Calculated properties

formula & symmetry & theory & band center of the strongest IR absorption [cm⁻¹] & intensity of the strongest infrared line [km/mol] & total integrated IR intensity [km/mol] & max. polar LO freq. [cm⁻¹] \\
\hline
NaZr$_2$(PO$_4$)$_3$ & R-3c & r²SCAN & 1007 & 7087 & 20667 & 1239 \\